Computed values

Calculations on interstitial N neighboring B replacing Al in wurtzite aluminium nitride [P6_3mc] (charge +1, spin 1, about Cs symmetry, nucleus: N with 1 N at 1.27 Å, 1 B at 1.62 Å and 1 Al at 2.02 Å, part of the defect and with the most spin) with PBEsol on HSE06 geometries (remark: the ground state is unsure) yield a ¹⁴N isotropic hyperfine coupling constant of 9.56 MHz, a nitrogen-14 anisotropic hyperfine parameter (A∥ − a)/2 of 12.4 MHz and a ∫(ρ↑ − ρ↓) dV over the atom's Voronoi cell of 0.770 electrons.

With harmonic transition-state theory on RPBE//rev-vdW-DF2, we obtain for loss of one H atom from adsorbed CH4 to the surface, forming CH3* and H*, on Al-terminated NiAl(100) a log10 of the forward rate coefficient in s⁻¹ at 200 °C of -1.0, a log10 of the forward rate coefficient in s⁻¹ at 300 °C of 0.9, a log10 of the forward rate coefficient in s⁻¹ at 400 °C of 2.2, a log10 of the reverse rate coefficient in s⁻¹ per surface site at 300 °C, for unit coverages of the reacting species of -1.5 and a log10 of the reaction probability per gas-surface collision at 300 °C of -11.9.

With r²SCAN molecular dynamics, we obtain for the recoil ejection of HfF from the surface of monoclinic HfO2 (-111) slab, initially bare and then modified by exchanging O for 2 F (3.1 per nm²) (collective outward surface-normal recoil of 16.55 eV on HfF with its co-shared ligands, 4 Hf-O, 2 Hf-F and 1 F-Hf substrate bonds, Hf 1.78 Å below the highest atom, 1.31 nm² cell, 0 K, one trajectory) (remark: may be off, as the trajectory didn't conserve energy well) a potential energy change at 150.43 fs of 10.97 eV, a potential energy change at 206.83 fs of 12.02 eV and a potential energy change at 281.67 fs of 11.70 eV.

With PBEsol on r²SCAN geometries, we obtain for interstitial Ir in amorphous Y2O3 (total charge +1, EF halfway between the band edges, sample mean over cells with the metal at each cell's lowest-energy site) (remark: not checked against measurements; a learned potential made the glass; the glass settled further in some cells) a solution energy relative to bulk Ir of 1.68 eV and a solution energy relative to a free Ir atom of -6.70 eV.

Calculations on Ge diffusion by exchange with a vacancy in Ni2Al3 [P-3m1] (from substitutional Ge on the Ni sublattice plus an Ni vacancy, the most stable pair having Ge on an Al site) with optB86b-vdW on r²SCAN geometries (remark: not checked against measurements; an upper bound; activation energies built on it missed their lab check) yield a migration barrier within the (001) plane of 2.68 eV, an upper bound on the 3D migration barrier of 2.88 eV and an energy of the highest solute–vacancy exchange transition state above the lowest-energy solute–vacancy pair of 1.84 eV.

Calculations on the polar o-phase of ZrO2 (Pca2₁) ((011) thin film, -2% biaxial misfit strain, collective polarization reversal passing through the tetragonal structure) with r2SCAN (remark: the same calculation in r2SCAN+rVV10 missed its lab check; real films switch at far lower fields) yield a homogeneous-switching coercive field from the path's steepest slope, forward of 9.6 MV/cm and an intrinsic Ec from the steepest slope of the path (backward) of 9.7 MV/cm.

Calculations on OH adsorbed on α-cristobalite SiO2(101) with 4.9 Cl per nm² (adsorbed as the whole molecule, 0.61 per square nanometre) with r²SCAN+rVV10 (remark: at best metastable, as a reacted form is lower in r2SCAN+rVV10) yield a net Bader charge of the adsorbate of -0.42 e, an adsorption-induced change in vacuum level, ΔE_vac of -0.17 eV and an absolute Hirshfeld spin moment of the adsorbate of 0.50 μ_B.

Calculations on a C atom (in C2H5O; bonded to 2 H, O and C) of reacted EtOH (split into C2H5O (on Al) and H (on O)) on pristine am-Al2O3 surface (0.90 nm⁻² coverage) with r²SCAN ΔSCF on r²SCAN+rVV10 geometries (remark: not checked against measurements; one small patch, and a learned potential made the glass; other products may be lower) yield a C 1s binding energy shift relative to the C bonded to 2 H, O and C in ethanol vapor of -0.56 eV, an initial-state part of the C 1s shift (relative to C bonded to 2 H, O and C in gaseous EtOH) of 0.41 eV and a final-state (screening) part of the C 1s shift (relative to C bonded to 2 H, O and C in gaseous EtOH) of -0.97 eV.